DFT results

| compound | space group | system | method | remark | result |
|---|---|---|---|---|---|
| rock salt MgSe | Fm-3m | - | a fit to the RPA's screening (on r2SCAN's bands) | - | inverse range of the screening 1.22 Å⁻¹ |
| Fe5GeB2 | I4/mcm | oxygen interstitial | DFT-r2SCAN | - | binding energy of one added O atom 0.37 eV; volume that one added O atom takes up 9.0 Å³; change of the cell's net moment with one O atom added 1.18 μB |
| Y2BC2 | I4/mmm | - | r2SCAN+rVV10 | - | density 4.92 g/cm³; energy above competing phases -1 meV/atom; cohesive energy 6.70 eV/atom; states at Fermi level 0.46 per eV per atom |
| Zr3O3N2 | Cmcm | interstitial Ni | r2SCAN, against HSE06's band edges | - | defect's donor level, below the conduction-band bottom 1.14 eV; defect's acceptor level, above the valence-band top 3.48 eV; defect's deepest level, from the nearer band edge 1.16 eV |
| ZnIr3Sc4 | I4/mmm | - | DFT-r2SCAN | - | bulk modulus 151 GPa |
| brookite TiO2 | Pbca | vanadium atom occupying a titanium lattice site | the study of a defect (r2SCAN, against HSE06's band edges) | - | defect's formation energy in mid-gap, under the growth that favours it -0.27 eV; defect's formation energy in mid-gap on its cheapest site, under the growth that favours it -0.27 eV |
| CaV3O8 | C2/m | - | DFT-r2SCAN | - | formation energy -2.8 eV per atom |
| NiAs-type BaO | - | - | DFT-HSE06 | - | volume 20 Å³ per atom |
| AlInSrTe4 | I222 | - | DFT-r2SCAN | - | bulk modulus 25 GPa |
| Co3NiSb3S5 | R3 | - | DFT-r2SCAN | - | density 6.43 g/cm³; energy above competing phases 90 meV/atom; cohesive energy 3.75 eV/atom; states at Fermi level 0.25 per eV per atom |
| CsCl-type GaRh | - | (211) facet | DFT-r2SCAN | - | surface energy 1.5 J/m² |
| RhIrO4 | Cmmm | - | DFT-r2SCAN | - | density 9.46 g/cm³; energy above competing phases -9 meV/atom; cohesive energy 4.97 eV/atom; states at Fermi level 0.40 per eV per atom |
| Cu6CaGe2 | P4/mmm | - | r2SCAN+rVV10 | - | shear modulus 48 GPa; Young's modulus 125 GPa |
| Sc4Te4Se | C2/m | (31-2) facet | r2SCAN+rVV10 | - | surface energy 0.5 J/m² |
| Li3Ag7Sn2 | Fmmm | - | DFT-r2SCAN | - | formation energy -0.2 eV per atom |
| Sc2SiTe | R-3m | - | r2SCAN+rVV10 | - | density 4.45 g/cm³; energy above competing phases 48 meV/atom; cohesive energy 5.02 eV/atom; states at Fermi level 0.15 per eV per atom |
| NiHo2Si3 | Fmmm | - | DFT-r2SCAN | 4f moments left out | magnetic moment 0.0 μB per atom |
| Zn5Mo | Immm | (100) facet | DFT-r2SCAN | - | work function 4.4 eV |
| WBi6O12 | R-3 | (11-20) facet | r2SCAN+rVV10 | - | adsorption energy of H2O by the try's functional -0.77 eV |
| Y2V2O7 | Fd-3m | - | r2SCAN, with the LDA for the positron | - | positron lifetime in the perfect crystal 140.1 ps |
| V40C16S | P1 | treated as non-magnetic | DFT-r2SCAN | - | density 6.21 g/cm³; cohesive energy 5.93 eV/atom; states at Fermi level 0.54 per eV per atom |
| Sc6SbSe5 | C2/m | - | r2SCAN+rVV10 | - | density 5.19 g/cm³; energy above competing phases 39 meV/atom; cohesive energy 5.17 eV/atom; states at Fermi level 0.54 per eV per atom |
| Ta8N11F | Pm | no spin | DFT-r2SCAN | - | density 13.35 g/cm³; cohesive energy 7.22 eV/atom; states at Fermi level 0.111 per eV per atom |
| Li4Ag4In | I4/mmm | (411) surface | DFT-r2SCAN | - | surface energy 0.8 J/m² |
| 2H delafossite CrCuO2 | - | - | r2SCAN+U | - | magnetic moment 0.0 μB per atom |
| Hf2Si | I4/mcm | (211) facet | BEEF-vdW, on RPBE's structures | - | adsorption energy of O by BEEF-vdW -3.30 eV |
| PdMgLaSi2 | P4/nmm | - | r2SCAN+rVV10 | - | bulk modulus 93 GPa |
| Pd5Mg4Na | P4/mmm | - | DFT-PBEsol | - | density 6.74 g/cm³; energy above competing phases 36 meV/atom; states at Fermi level 0.26 per eV per atom |
| Bi4Ag3La3 | I-43d | - | G₀W₀@r2SCAN (with r2SCAN's spin-orbit coupling added) | - | calculated least direct gap by G0W0 with spin-orbit coupling 0.72 eV; calculated excess of the least direct gap over the band gap by G0W0 with spin-orbit coupling 0.19 eV |
| PbPd5Se2 | I4/mmm | - | DFT-r2SCAN | - | density 9.71 g/cm³; energy above competing phases 36 meV/atom; cohesive energy 3.86 eV/atom; states at Fermi level 0.49 per eV per atom |
| ScSbSe3 | R3m | - | vdW-DF3-opt2 | - | calculated band gap 0.8 eV |
| Sr4Bi3 | I-43d | - | DFT-r2SCAN | - | density 6.17 g/cm³; energy above competing phases 25 meV/atom; cohesive energy 3.09 eV/atom; states at Fermi level 0.82 per eV per atom |